First-principles data

Calculations on the clean Cu(110) surface after uptake of 5.6 H atoms/nm² (0.72 nm² cell) with r2SCAN+rVV10 yield an average Bader charge, before surface modification, on surface Cu atoms that receive 1 added H of -0.01 e, a mean net atomic charge (Bader) after modification, surface Cu with 1 added H neighbours of 0.11 e, an average backbond length to Cu before the modification for surface Cu bound to 1 of the added H (intact backbonds only) of 2.493 angstrom and a mean d(Cu–Cu) of intact back bonds, post-modification, surface Cu with 1 added H of 2.508 angstrom.
Calculations on Br loss from adsorbed MoO2NBr to give MoO2N* and Br* on β-Mo2N(001) with Mo/N termination with RPBE//rev-vdW-DF2 (remark: this method puts whole depositions too far uphill) yield an energy change of the surface reaction, each species adsorbed on its own of -0.23 eV.
Calculations on the step edge parallel to [011] between (100) terraces of iridium [Fm-3m] (unreconstructed, one layer high, from the vicinal (5 -1 1) surface with terraces 6.8 Å wide) with r2SCAN+rVV10 on rescaled PBEsol geometries (remark: this method missed its lab check) yield a step energy per repeat unit along the edge of 206 meV and a step line energy of 75.7 meV/Å.
Calculations on the reaction O-H* + SiMe3(NMe2) + MeNH2 → O-SiMe3* + HNMe2 + MeNH2 (first ligand exchange) on α-cristobalite SiO2(101) terminated by 4.9 non-geminal single silanol groups per nm² (1.63 nm² cell) with ωB97M-V//r2SCAN+rVV10 with a CCSD(T) cluster correction (remark: not checked against measurements) yield a coadsorption energy of the two molecules prior to reaction (negative when bound) of -1.72 eV, an overall reaction energy, from separated reactants to separated products of -0.88 eV, a reaction energy excluding product desorption (separated reactants to adsorbed products) of -1.51 eV and an overall ΔE for desorbing the two volatile by-products of 0.63 eV.
With r2SCAN+rVV10, we obtain for the reaction N-H* + Ta(NMe2)5 → N-Ta(NMe2)4* + HNMe2 (Ta(NMe2)5 = pentakis(dimethylamido)tantalum) on amorphous Si3N4 with 4.3 NH2 and 4.3 NH per nm² (1.16 nm² cell) (remark: its edge-sharing tetrahedra may be unusually reactive; one patch of a glass that a learned potential made; the slab has a lower form) an interatomic distance across the newly formed Ta–N bond in the relaxed product of 2.10 angstrom.
Calculations on an O atom (bonded to 1 In, 1 Ga and 1 Zn; 2.74 Å from the defect) at an O vacancy (charge 0; the missing O was bonded to 2 Ga and 1 Zn; nearest metals Ga at 1.4 Å, Zn at 1.4 Å, Ga at 2.1 Å, Zn at 3.5 Å and Zn at 3.6 Å) in a-InGaZnO4 model prepared by cooling at 3 K/ps with r2SCAN (remark: such values missed their lab check; a learned potential made the glass) yield an oxygen-17 quadrupolar coupling C_Q of 5.39 MHz and an electric-field-gradient (EFG) asymmetry η of 0.04.
With DD-PBE0 on HSE06 geometries, we obtain for an oxygen vacancy complexed with a nitrogen atom occupying an oxygen lattice site (V_O–N_O) in hafnium silicate [I41/amd] (charge 0, spin 1/2, about Cs symmetry, nucleus: O with 1 Si at 1.64 Å and 2 Hf at 2.11 to 2.24 Å, 1.64 Å from the atom with the most spin, mean of 2 alike) (remark: this charge is never the stable one) a ¹⁷O hyperfine coupling (A_xx + A_yy + A_zz)/3 of -25.3 MHz, an anisotropic ¹⁷O hyperfine coupling constant b (A∥ = a + 2b) of -6.92 MHz, a quadrupolar coupling constant χ of oxygen-17 of -2.86 MHz and an integrated spin magnetization in the atom's Voronoi volume of 0.042 electrons.
With transition-state theory on optB88-vdW//r2SCAN+rVV10, we obtain for the reaction [C6H5N]H* + Hf(NMe2)4 → [C6H5N]Hf(NMe2)3* + HNMe2 (Hf(NMe2)4 = tetrakis(dimethylamido)hafnium) at a full inhibitor layer of aniline (bound by aniline → C6H6N* + ½ H2; 1.9 per nm²) on bare ruthenium(0001) (1.57 nm² cell, gas at 10 Pa) (remark: not checked against measurements; with estimated vibrations) a log10 of the net turnover frequency in s⁻¹ at 150 °C, neglecting competing reactions of 1.2, a log10 of the net turnover frequency in s⁻¹ at 250 °C, neglecting competing reactions of -0.3 and a log10 of the net turnover frequency in s⁻¹ at 350 °C, neglecting competing reactions of -1.3.
With r2SCAN, we obtain for interstitial oxygen complexed with interstitial fluorine (O_i–F_i) in diamond cubic silicon [Fd-3m] (charge +1) (remark: such values missed their lab check; one k-point can split like atoms by about 0.3 eV; the frozen core may make Si's shifts 10 to 20% too large) an average initial-state Si 2p core-level shift (CLS, binding-energy scale) from pristine bulk for 2 atoms in the shell 3.9 Å from the defect center, lower in value of the shell's 2 environments of 0.08 eV, a Si 2p BE(defective) − BE(pristine), initial state only, 2-atom mean for the higher-valued of 2 kinds of site at 3.9 Å from the defect centre of 0.39 eV, an initial-state Si 2p core-level shift (CLS) in binding energy vs. pristine bulk, mean over 2 atoms 4.1 Å from the defect centre of 0.35 eV, an initial-state Si 2p core-level binding-energy shift relative to the perfect crystal (single atom 4.3 Å from the defect center, lower value of the 2 inequivalent sites at that distance) of 0.20 eV and a Si 2p BE(defective) − BE(pristine), initial state only, 2-atom mean for the higher-valued of 2 kinds of site at 4.3 Å from the defect centre of 0.34 eV.
Calculations on an O atom (bonded to 4 In at 2.08 to 2.29 Å) in amorphous In-Ga-Zn oxide (In:Ga:Zn = 10:1:1) (defect-free, quenched sample 4) with r2SCAN with semicore states (remark: such values missed their lab check; a learned potential made the glass) yield an oxygen-17 quadrupolar coupling C_Q of 2.81 MHz.
With r2SCAN with a full core hole, we obtain for an O atom (neighbours Ga at 1.86 Å (which has 4 O), Zn at 1.99 Å (4 O), Zn at 2.00 Å (5 O), In at 2.42 Å (6 O); 2.08 Å from the defect) at an O vacancy (charge +2; the missing O was bonded to 2 In and 2 Zn; nearest metals Zn at 2.3 Å, In at 2.4 Å, Zn at 2.5 Å, In at 2.6 Å and Zn at 3.0 Å) in In-Ga-Zn oxide (amorphous, 5:1:6 metal atomic ratio) (1 eV broadening, energy scale calibrated to ZnO's measured peak) (remark: not checked against measurements; a learned potential made the glass) a cross section at the 1st of 4 maxima in the O K-edge NEXAFS spectrum of 1.13 Mb, an O K-edge XAS peak cross-section (peak 2 of 4) of 0.74 Mb, an absolute height of the 3rd of 4 oxygen K-edge absorption peaks of 0.53 Mb and a σ_peak (O K-edge, peak 4 of 4) of 0.50 Mb.
With BEEF-vdW on rescaled rev-vdW-DF2 geometries, we obtain for Cu_Si in the topmost plane of tetragonal MoSi2(112) (Si termination) (remark: the same calculation in rev-vdW-DF2 missed its lab check on pure metals; metastable, as the impurity lies lower away from the site) a substitution energy of Cu for Si relative to bulk Cu and bulk Si of 0.62 eV and a segregation energy relative to the equivalent site 4.4 Å below the surface (negative if this site is favored) of -1.15 eV.
With rev-vdW-DF2//r2SCAN+rVV10, we obtain for tricarbonyl(trimethylenemethane)ruthenium adsorbed on a full inhibitor layer of trimethoxy(propyl)silane (bound by Si(nPr)(OMe)3 → SiC5H13O2* + CH3O*; 1.3 per nm²), less one molecule per cell, on bare C54-phase TiSi2(001) (1.57 nm² cell) (remark: not checked against measurements; the slab has a lower form) an adsorption energy for molecular (undissociated) adsorption, negative if favorable of -3.09 eV.
With ωB97M-V/SMD//B3LYP-D4, we obtain for the second transition state in the aqueous cleavage of the Si-N bond of Si(OH)-NH at a corner of the cage Si4(NH)6, whose other corners bear H (a cluster model of silicon nitride) by water (helped by H3PO4) (3 further explicit waters, etchant at 1 mol/L, associative path; at this point: H transfer) a Si-N Wiberg bond order (bond to the leaving group) of 0.65, an intrinsic atomic orbital (IAO) charge on the Si center of 1.75 e and an IAO atomic charge on the departing N atom of -1.12 e.
Calculations on a free pair of neutral helium atoms (lowest electronic state found) with scalar-relativistic r2SCAN yield a highest occupied molecular orbital energy at a separation of 1.2 Å of -12.91 eV, a highest occupied molecular orbital energy at a separation of 1.3 Å of -13.66 eV, a highest occupied molecular orbital energy at a separation of 1.4 Å of -14.25 eV, a highest occupied molecular orbital energy at a separation of 1.5 Å of -14.73 eV, a highest occupied molecular orbital energy at a separation of 1.6 Å of -15.11 eV and a highest occupied molecular orbital energy at a separation of 1.8 Å of -15.65 eV.
With ωB97X-D3(BJ), we obtain for gaseous RuI(CO)3⁺ (singlet, cation of: tricarbonyliodoruthenium) a maximum C-Ru-I angle of 162 deg.
Calculations on the reaction Mo((CH3)3CN)2(N(CH3)2)2(g) + 3/2 CH3OH(g) → Mo(s) + 4 HCN(g) + 3/2 CO(g) + 8 CH4(g) with ωB97M-V with measured sublimation enthalpies (remark: this method missed its lab check) yield an enthalpy of reaction at 298 K of 1.26 eV.
Calculations on a bilayer of WSSe (S-W-Se from the bottom) on MoSSe (S-Mo-Se from the bottom) in AbA CbC stacking (sites lettered from the bottom, anions in capitals, strained to a common lattice) with rev-vdW-DF2 (remark: not checked against measurements; sensitive to the choice of valence shells) yield an E − E(AbA BaB) of 20.90 meV per unit cell and a vertical distance between the nearest atomic planes of adjacent layers of 3.196 angstrom.
With r2SCAN ΔSCF, we obtain for a tin atom occupying an arsenic lattice site (Sn_As) in zinc-blende gallium arsenide [F-43m] (charge -1, atom: Sn with 4 Ga at 2.53 to 2.54 Å, part of the defect) (remark: such values missed their lab check, which had only other elements; one k-point can split like atoms by about 0.3 eV) a Sn 3d XPS chemical shift vs. Sn on the Ga site (q = +1) of -2.44 eV, an initial-state term of ΔE_B(Sn 3d) (reference: Sn on the Ga site, defect charge +1) of -2.29 eV and a core-hole screening contribution to the Sn 3d binding-energy shift with respect to substitutional Sn_Ga with charge +1 of -0.15 eV.
With PBE0-D3(BJ)//ωB97X-D3(BJ), we obtain for the gas-phase dissociative ionization e⁻ + ZrCl3(dmp) → ZrCl3 + dmp⁺ (rearranged) + 2 e⁻ (dmp: 3-dimethylaminopropyl) (remark: not checked against measurements) a thermochemical onset at 0 K of 8.68 eV.
With r2SCAN+rVV10, we obtain for a surface O atom (bonded to 3 Zr, and to Hf of the adsorbate; 0.6 Å below the adsorbate-free surface's top heavy atom) beside the adsorbed product of the step Hf(NEtMe)4 → Hf(NEtMe)3* + NEtMe* on clean monoclinic ZrO2(-111) surface (coverage 0.75 per nm²) (remark: the product may have lower forms) a distance from O to its nearest bonded Zr neighbour of 2.27 angstrom, a longest O–Zr bond of 2.32 angstrom and a d(O–Hf_ads) of 2.14 angstrom.
Calculations on a Ga atom (bonded to 5 O; to 6 O without the defect; 2.22 Å from the defect) at an O vacancy holding one H (charge +1; as H on metal; the missing O was bonded to 4 Ga; nearest metals Ga at 1.8 Å, Ga at 2.1 Å, Ga at 2.2 Å, Ga at 2.3 Å and Ga at 3.4 Å) in amorphous Ga2O3 with HSE06 on r2SCAN geometries (remark: such values missed their lab check; a learned potential made the glass) yield a gallium-71 quadrupolar coupling C_Q of -18.3 MHz.
With r2SCAN with HSE06 band edges, we obtain for Ti on Hf's site in HfZrO4 [P21] (an ordered alloy) (remark: the carriers may be the host's own; a charge may not be stable; this method missed its lab check) a most positive thermodynamically stable charge state of 2 e.
With HSE06, we obtain for a zinc vacancy complexed with an indium atom occupying a zinc lattice site (V_Zn–In_Zn) in wurtzite zinc oxide [P63mc] (charge 0, spin 1/2, about C1 symmetry, nucleus: Zn with 4 O at 1.94 to 2.00 Å, 2.0 Å from the atom with the most spin) a ⁶⁷Zn electric quadrupole coupling e²qQ/h of 16.6 MHz, an EFG asymmetry (V_xx − V_yy)/V_zz of 0.41, an integrated spin magnetization in the atom's Voronoi volume of 0.005 electrons, a net s-electron spin within the atom's projector augmented-wave sphere of -0.005 electrons, a l = 1 component of the spin population in the atom's PAW sphere of -0.006 electrons and a d contribution to the site's PAW-sphere spin magnetisation of 0.016 electrons.